Calculated properties

crystal	space group	case	functional	remark	result
Al6Si5	R-3c	-	HSE06	-	ΔH_f 0.1 eV per atom
NiGa2Se4	I-42m	-	LDA	-	magnetic moment per atom 0.0 μ_B/atom
Zr3NbV4Ge4	I4mm	-	r²SCAN	-	density 7.248 g/cm^3; average nearest-neighbor distance 2.629 Å; unit-cell edge length a 5.203 Å; c 14.57 Å; average nearest-neighbor distance at the 5-coordinate Nb site 2.745 Å
Ti6Mo2Cu3Ni	I4mm	-	GGA-PBEsol	doubtful: the cell and its end members may not have kept one structure	excess enthalpy over a mechanical mixture of P4/mmm Ti3MoCu2 and P4/mmm Ti3MoNi2 2.099 meV atom⁻¹
InAl3P2Sb2	Cm	-2% (001) biaxial strain	HSE06	-	volume per atom 25 Å³/atom
hR24-tungsten triboride	-	-	SG4	-	softest optical mode frequency at q = 0 (negative if unstable) 192.3 cm^-1
RbKLiBi	P21/m	-	MACE-MPA-0 (machine-learned potential)	-	polycrystalline transverse sound velocity 1.353 km s⁻¹; Debye temperature from elastic constants 132.3 K
Rb2GeF4Br2	I4/mmm	+2.25% biaxial strain in the (100) plane	GGA-PBEsol	-	calculated lowest direct bandgap 3.901 eV